crystal & symmetry & case & experiment & functional & result \\
\hline
zinc aluminate spinel & Fd$\bar{3}$m, no. 227 & - & thermal conductivity = 27.3 W/(m K) (ceramic, 97.0% dense, xenon flash) & DFT (PBEsol) & lowest zone-center optical phonon frequency (negative if imaginary) 188.9 1/cm; average lattice thermal conductivity at 300 K 29.12 W/mK; average lattice thermal conductivity of the isotopically pure crystal at 300 K 29.93 W/mK \\
cubic Zn$_{3}$MgSe$_{4}$ & P$\bar{4}$3m, no. 215 & - & - & PET-MAD-S 1.6 (machine-learned potential) & polycrystalline shear modulus in the Voigt-Reuss-Hill approximation 26.20 GPa; Young's modulus (Voigt–Reuss–Hill average) 68.18 GPa; second-order elastic constant C$_{11}$ 79.37 GPa; second-order elastic constant C$_{12}$ 46.08 GPa; second-order elastic constant C$_{44}$ 35.50 GPa; Poisson's ratio (Hill) 0.301 \\
tetragonal InAsS$_{4}$ & I$\bar{4}$, no. 82 & - & - & DFT (r2SCAN) & mean atomic volume 26.3 A^3/atom \\
orthorhombic MgS$_{2}$ & Pnnm, no. 58 & in the unit cell of MgSe$_{2}$ & - & hybrid DFT (HSE06) & calculated VBM–CBM gap 2.64 eV \\